Within GGA-PBE, Hf₄Zr₄SiCN₆ (space group P2/m, #10) is found to have a V/N of 12.9 Å³/atom.

CuAu-ordered In₀.₅Ga₀.₅Sb (space group P-4m2, #115) was studied in SevenNet-l3i5 (machine-learned potential), where its G_VRH equals 14.84 GPa, its VRH-averaged elastic modulus E equals 38.64 GPa, its mixing enthalpy with respect to F-43m InSb and F-43m GaSb equals -1.185 meV/atom, its ν (Hill average) equals 0.302, its longitudinal sound velocity vl (polycrystalline) equals 3.121 km/s and its transverse acoustic velocity vT in polycrystalline form equals 1.663 km/s.

Within PBE0@PBE, the (010) face of ordered In₀.₅Al₀.₅P₀.₂₅As₀.₇₅ (space group Cm, #8) (6.2 Å thick) is found to have a VBM depth below vacuum of 5.92 eV.

SrCaPt₃O₈ (space group R3m, #160) was studied in SevenNet-0 (machine-learned potential), where its transverse acoustic velocity vT in polycrystalline form equals 2.266 km/s and its elastic Debye temperature θD equals 313.6 K.

A two-dimensional (2D) nanosheet of CdP₂SnS₆ (space group R-3, #148) (layer count 2) was studied in PBE+D2, where its calculated Eg equals 1.60 eV.

HfTi₂VO₈ (space group Cm, #8) was studied in PET-OMat-S+D3(BJ) (machine-learned potential), where its K0 equals 158 GPa.

The (010) face of orthorhombic SnS (space group Pnma, #62) (6.0 Å thick) was studied in PET-OMAD-S (machine-learned potential), where its surface energy γ equals 0.54 J m-2.

The (100) face of ordered Cd₀.₂Hg₀.₈Te (space group I-4m2, #119) (7.1 Å thick) was studied in PBEsol+D3, where its VBM depth below vacuum equals 4.93 eV.

The neutral Vac(Al) defect in Ga₂AlAs₃ (space group P3m1, #156) (supercell size: 54 atoms) was studied in DFT-LDA (remark: doubtful), where its total spin magnetic moment of the cell equals 0.500 Bohr magnetons and its largest local magnetic moment (spin contribution) equals 0.111 Bohr magnetons.

The (100) face of MnGaGe (space group P4/nmm, #129) (9.9 Å thick) was studied in DFT-LDA, where its net magnetic moment μ equals 0.76 μB/atom.

Within PET-OMat-S (machine-learned potential), the (001) face of IrPd₂NiGe₂ (space group P-4m2, #115) (6.4 Å thick) is found to have a surface energy γ of 1.08 J m-2.

A sheet of AgNO2 (space group Imm2) (2 layers) was studied in PET-OMAD-S+D3(BJ) (machine-learned potential), where its cleaving energy equals 0.48 J m-2.

Within PBE+rVV10L, Co substituting for Li in LiNaAg2O2 (space group C2/c) (1 in 4) (remark: doubtful: the moment doesn't fit the electron count, so bands are partly filled on this k-mesh) is found to have a total spin magnetic moment of the cell of 2.963 Bohr magnetons and a largest local magnetic moment (spin contribution) of 2.355 Bohr magnetons.

Ag substituting for Mg (site 1 of 4) in Mg7ZnS8 (space group Cmmm) (1 in 21) was studied in r²SCAN, where its lattice parameter a equals 7.363 Å, its b equals 10.34 Å, its lattice parameter c equals 7.363 Å, its average distance from the dopant site to its 6 nearest neighbors equals 2.639 Å and its per-atom volume change ΔV/V0 equals 0.447 %.

Within MACE-MPA-0 (machine-learned potential), VCr3 (space group Fm-3m) is found to have a ΔE_mix vs. Im-3m V and Im-3m Cr of -49.90 meV/atom.

The (001) surface of tetragonal LaC2 (space group I4/mmm) (9.8 Å film) was studied in PET-OMat-S (machine-learned potential), where its surface energy γ equals 0.88 J m-2.

Within PW91, the neutral Nb(Hf) defect in HfZrNbN₃ (space group Imm2, #44) (30-atom supercell, referenced to the pure elements) (remark: doubtful: it includes the strain energy of another functional's geometry) is found to have an energy of formation of 1.50 eV.

The (0001) face of β-Si₃N₄ (5.9 Å thick) was studied in DFT-LDA, where its electron affinity equals 4.21 eV. When Si3N4 (amorphous) is measured, the electron affinity is 2.1 eV.

ordered Mg₀.₅Cd₀.₅S₀.₅Se₀.₅ (space group P3m1, #156) was studied in MACE-MPA-0+D3(BJ) (machine-learned potential), where its V/N equals 25.6 Å³/atom.

GaN was studied in LAK, where its calculated minimum vertical band gap equals 2.759 eV. In experiments on it, the band gap is 3.4 eV (2H).

Within GGA-PBE, the (11-20) surface of HfTaNb2N4 (space group P3m1) (7.5 Å film) is found to have a workfunction of 3.98 eV.

Within DFT-LDA, ordered Ta₀.₅Nb₀.₅WMo (space group Amm2, #38) (remark: doubtful: it includes the strain energy of another functional's geometry) is found to have a formation enthalpy of -0.07 eV atom⁻¹.

Within r²SCAN+D3(BJ)-ATM, Hg substituting for Sc (6-fold site) in ScGaO3 (space group Cm) (1 in 6) (remark: doubtful: it includes the strain energy of another functional's geometry) is found to have a substitutional energy of 9.69 eV.

Within GGA-PBEsol, the (001) face of PbWS₄ (space group I4₁/a, #88) (7.8 Å thick) is found to have a surface energy γ of 0.12 J m-2.

The (10-10) surface of Hf3As2S3 (space group P-62m) (12.3 Å film) was studied in r²SCAN (remark: doubtful: it includes the strain energy of another functional's geometry), where its surface energy γ equals 1.44 J m-2.

The N(O) defect (6-fold site) in Li₇TaO₆ (space group R3, #146) (N doping level: 16.7%) was studied in GGA-PBEsol, where its total spin magnetic moment of the cell equals 1 Bohr magnetons and its largest local magnetic moment (spin contribution) equals 0.500 Bohr magnetons.

Within GGA-PBEsol, the (110) surface of MoCoSi (space group F-43m) (7.8 Å film) is found to have an electron affinity of 4.80 eV.

The (100) face of rutile SnO₂ (space group P4₂/mnm, #136) (11.9 Å thick) was studied in HSE, where its electron affinity equals 6.22 eV. As measured, SnO2 (P42/mnm) has an electron affinity of 4.9 eV.

A sheet of BiSbSe3 (space group Cm) (2 layers) was studied in r²SCAN+rVV10 (remark: doubtful), where its electron affinity equals 5.06 eV.

Within r²SCAN+D3(BJ), a two-dimensional (2D) nanosheet of ordered SnS₁.₅Se₀.₅ (space group C2/m, #12) (thickness 1 layer) (remark: doubtful) is found to have a VBM depth below vacuum of 6.74 eV.

InGa₃Al₂As₂Sb₄ (space group C2, #5) was studied in MACE-MPA-0 (machine-learned potential), where its K0 equals 48 GPa.

Within HSE06@PBE, the (001) face of wulfenite (PbMoO₄) (space group I4₁/a, #88) (9.2 Å thick) is found to have a calculated minimum vertical band gap of 4.178 eV.